Computed values

An O atom (bonded to 3 In and 1 Ga at 1.86 to 2.32 Å) in In-Ga-Zn oxide (amorphous, 3:1:1 metal atomic ratio) (quenched sample no. 8, free of defects) was studied in HSE06 on r2SCAN geometries (remark: such values missed their lab check; a learned potential made the glass), where its ¹⁷O quadrupolar coupling constant C_Q equals -3.07 MHz.
An Ir-on-Al substitution in cubic AlRu (space group Pm-3m) was studied in r2SCAN, where its partial charge on iridium from Bader analysis equals -0.48 e, its atomic magnetic moment of iridium equals 0.98 Bohr magnetons, its relaxation volume equals 2.8 Å3, its closest Ir-Ru contact equals 2.59 Å and its closest Ir-Al contact equals 3.00 Å.
Within r2SCAN, indium and yttrium co-doped zinc blende AlN, 12.5 at.% In and 12.5 at.% Y on the cation sublattice (0 GPa, Al36In6Y6N48 quasirandom supercell, single configuration) (remark: the same calculation in HSE06 missed its lab check) is found to have a calculated band gap Eg (counting any defect levels) of 3.0 eV.
Within HSE06, the Sc-H pair (Sc_{Hf}–H_{i}) in monoclinic HfO2 (space group P21/c) (charge -1, spin 1/2, about C1 symmetry, nucleus: Hf with 7 O at 2.08 to 2.24 Å, 3.34 Å from the atom with the most spin) (remark: this charge is never the stable one) is found to have a spin density integrated over the atom's Voronoi cell of 0.115 electrons, a site-projected net spin of s character (PAW sphere) of 0.001 electrons, a site-projected net spin of p character (PAW sphere) of 0.002 electrons and a d-projected spin magnetization within the atom's PAW sphere of 0.101 electrons.
The recoil ejection of AlBr2 from the surface of initially bare Al(111), then modified (added Br: 4.8 per nm²) (kick along the outward normal to the group AlBr2 as a whole, which has 1 Al-Al and 1 Al-Br bonds to the surface and whose Al lies 0.98 Å below the highest atom, 0.83 nm² cell at 0 K, one trajectory after a recoil of 4.764 eV) was studied in r2SCAN molecular dynamics, where its potential energy change at 268.88 fs equals 3.63 eV and its potential energy change at 413.02 fs equals 3.02 eV.
The C-Mg pair (C_{O}–Mg_{Al}) in alpha-Al2O3 (charge 0, spin 1/2, about C1 symmetry, nucleus: O with 3 Al at 1.82 to 2.06 Å and 1 Mg at 2.05 Å, 2.54 Å from the atom with the most spin) was studied in DD-PBE0 on HSE06 geometries, where its ¹⁷O A_iso equals -29.2 MHz, its anisotropic part b of the ¹⁷O hyperfine interaction (A∥ = a_iso + 2b) equals -9.03 MHz, its electric quadrupole interaction constant eQV_zz/h of O-17 equals 2.41 MHz and its spin density integrated over the atom's Voronoi cell equals 0.054 electrons.
The etch step Cl(g) → Cl (on its neighbour Si), with none of the surface's bonds parted (the first reaction of Cl• near the Si-Si back bond of (*O)(*Si)(*SiCl)SiCl; O inserted in one of its back bonds) on dimer-reconstructed Si(100)-(2×1) surface with each dimer atom capped by one Cl (surface unit cell of 1.18 nm²) was studied in rev-vdW-DF2//r2SCAN+rVV10 (remark: not checked against measurements; without the halogen atom's spin-orbit coupling), where its reactant adsorption energy before reaction (negative means binding) equals -0.40 eV.
Within HSE06 (relaxed in HSE06) + transition-state theory with r2SCAN prefactors, interstitial H in amorphous In-Sn-Zn-O with an In:Sn:Zn atomic ratio of 4:1:1 (simulation cell of 150 atoms, sample ID 1) (remark: a learned potential made the glass; the activation energy is too high, to judge by measurements on In-Ga-Zn oxides) is found to have an activation energy of the defect diffusion coefficient, charge +1, 100–400 °C of 1.10 eV and a log10 of the diffusion pre-exponential factor D0 in cm²/s, charge state +1, 100 to 400 °C of -1.1.
Within rev-vdW-DF2, the band of the C-H stretch of CH bonded to two C and W (mixed with the C-H stretch of CH bonded to two C and two W; the 3rd highest in wavenumber of 3 such; one mode per cell) at the reacting site after the step aniline → NHPh* + H* (aniline dissociates at a bond to H) on bare W(110) (1.1 nm² cell) (remark: the product may have lower forms) is found to have a d_avg of the bonds involved in the stretching mode of 1.102 Å.
An O atom (bonded to 3 Ga; 3.78 Å from the defect) at an O vacancy (charge +2; the missing O was bonded to 3 Ga; nearest metals Ga at 2.3 Å, Ga at 2.3 Å, Ga at 2.9 Å, Ga at 3.0 Å and Zn at 3.3 Å) in a-GaZnO (Ga:Zn = 5:1) was studied in HSE06 on r2SCAN geometries (remark: such values missed their lab check; a learned potential made the glass; includes a lasting rearrangement of the glass), where its ¹⁷O quadrupolar coupling constant C_Q equals 5.65 MHz.
A Re-on-Zn substitution in zinc-blende SZn (space group F-43m) was studied in r2SCAN with HSE06 band edges (remark: such peaks were too low in GaN), where its vertical emission energy for radiative hole capture by the 0 state equals 1.96 eV.
monoclinic (P21/c) ZrO2 with Al on 6.25% of cation sites and H on 3.12% of anion sites (0 GPa, Zr30Al2O62H2 quasirandom supercell, single configuration) was studied in LDA (remark: not checked against measurements), where its tr(ε∞)/3 equals 5.22.
A C atom (in C2H5; bonded to 3 H and C; 2.7 Å above the adsorbate-free surface's top heavy atom) of reacted AlEt3 (split into C2H5Al (on Ga and N) and 2 × C2H5 (on Ga)) on clean GaN(10-10) surface (adsorption density 1.01 nm⁻²) was studied in HSE06 ΔSCF on r2SCAN+rVV10 geometries (remark: not checked against measurements; other products may be lower), where its C 1s XPS chemical shift vs. C bonded to 3 H and one C in gaseous triethylaluminium equals -1.15 eV.
Within rev-vdW-DF2//r2SCAN+rVV10, the reaction CH2* → CH* + H* (decomposition of an adsorbed fragment; the group's H moves to a surface Ge atom that is bonded to its site) bridging neighbouring atoms of two dimers in one row (Si and Si) on otherwise clean Si0.5Ge0.5(001)-(2×1) coherently strained to Si (−2.0% strain) (surface cell area 2.36 nm²) (remark: not checked against measurements; a state with two lone dangling bonds may have a lower, spin-polarized form; may include a dimer's change of tilt; one random arrangement of the alloy; other bonds change too; the path was followed in a higher electronic state) is found to have a reaction energy of 0.95 eV.
An O atom (bonded to 1 In and 2 Ga; 3.08 Å from the defect) at an O vacancy with one H 2.6 Å away (charge -1; as H on metal; the missing O was bonded to 2 In and 2 Zn; the metals nearest to the vacant site are In at 1.6 Å, In at 2.0 Å, Zn at 2.2 Å, Zn at 2.3 Å and Ga at 3.4 Å) in InGaZnO4 in a low-density amorphous state at 5.24 g/cm³ was studied in LAK on r2SCAN geometries (remark: such values missed their lab check; a learned potential made the glass; metals trap two of the electrons, and in HSE06 such forms are almost never as stable as charge +1), where its ¹⁷O quadrupolar coupling constant C_Q equals 4.52 MHz.
Vacancy-mediated migration of Y in cubic Mo (space group Im-3m) (replacing molybdenum, with a molybdenum-site vacancy as its partner) was studied in r2SCAN (remark: not checked against measurements), where its 3D migration barrier equals 1.71 eV, its highest saddle-point energy for solute jumps, relative to the most stable solute–vacancy pair equals 0.32 eV and its solute–vacancy binding energy (positive = attractive) equals 0.65 eV.
the gas-phase formation of Al(C2H5)2(PH2) and C2H6 from Al(C2H5)3 and PH3 by protonolysis was studied in transition-state theory with Eckart tunneling on r2SCAN-D4//ωB97X-D3(BJ) (remark: the same calculation in ωB97M-V missed its lab check on rates), where its log₁₀ of the rate coefficient in cm³ molecule⁻¹ s⁻¹ at 100 °C in the high-pressure limit equals -20.2, its log₁₀ of the rate coefficient in cm³ molecule⁻¹ s⁻¹ at 200 °C in the high-pressure limit equals -18.9, its log₁₀ of the rate coefficient in cm³ molecule⁻¹ s⁻¹ at 300 °C in the high-pressure limit equals -17.9 and its log₁₀ of the rate coefficient in cm³ molecule⁻¹ s⁻¹ at 400 °C in the high-pressure limit equals -17.2.
Within HSE06, a Mn-on-Zr substitution in monoclinic O2Zr (space group P21/c) (charge 0, spin 3/2, about C1 symmetry, nucleus: Zr with 7 O at 2.06 to 2.28 Å, 3.3 Å from the atom with the most spin) (remark: hardly checked against measurements for such a metal; the isotropic part is numerically unsure by about 3 MHz; the isotropic part lacks core polarization) is found to have a smallest-magnitude principal value of the ⁹¹Zr hyperfine tensor of -2.66 MHz, an A(⁹¹Zr) principal value (middle in magnitude) of -3.15 MHz and a largest-magnitude principal value of the ⁹¹Zr hyperfine tensor of -4.28 MHz.
Interstitial Pt in alpha-quartz GeO2 (space group P3121) was studied in G0W0 from r2SCAN + r2SCAN relaxation energies (remark: a lower state may be missing; spin-orbit coupling matters here, and is left out; less sure for a partly filled d or f shell; a charge may not be stable; the host's gap may be too narrow; not converged with the cell's size; not checked against measurements), where its (+1/0) donor level above the valence band equals 3.52 eV.
A B-on-In substitution in bixbyite In2O3 (C2-symmetric In site, q = +3, 1 unpaired electron(s), off-centre B, no free-carrier scattering, 1×10²⁰ cm⁻³) was studied in r2SCAN + T-matrix and Boltzmann transport (remark: this method missed its lab check on dopants that give free carriers; the defect's scattering is probably a little low; leaves out scattering by the defect's spin or reorientation), where its LTC at room temperature with the defect modelled solely by changes in interatomic force constants equals 9.40 W/(m·K).
Within r2SCAN+rVV10, Au on W's site in 2H-WS2 (space group P63/mmc) is found to have a Bader charge on Au for defect charge state q = +1 of 0.22 e.
CHC(O)CC(O)O* → CHC(O)CCO* + O* on Ir(100) was studied in rev-vdW-DF2, where its C-O bond length in the transition state (breaking bond) equals 2.54 Å, its imaginary frequency of the transition state (magnitude, rigid slab) equals 64 cm-1, its net Bader charge on the adsorbate in the activated complex equals -1.22 e and its ΔZPE‡ (forward) equals -0.05 eV.
A Mo-on-Al substitution in w-AlN (N↑ − N↓ equivalent to 1 μB at q = +2 and 2 μB at q = +1) was studied in DD-r2SCAN (remark: such values missed their lab check), where its Franck–Condon energy EFC in final charge state +2, from the ground-state geometry of initial charge state +1 equals 0.80 eV, its S (q = +2, from the q = +1 geometry) equals 10, its effective phonon energy at charge +2, +2/+1 configuration coordinate equals 69 meV, its Franck–Condon energy EFC in final charge state +1, from the ground-state geometry of initial charge state +2 equals 0.81 eV, its S (q = +1, from the q = +2 geometry) equals 11 and its effective phonon energy at charge +1, +2/+1 configuration coordinate equals 67 meV.
gaseous Cr(CO)4(OH2) (name: aquatetracarbonylchromium) was studied in B2GP-PLYP-D3(BJ)//ωB97X-D3(BJ) (remark: not checked against measurements), where its adiabatic electron affinity Eea equals 1.26 eV and its vertical electron detachment energy of the anion equals 1.90 eV.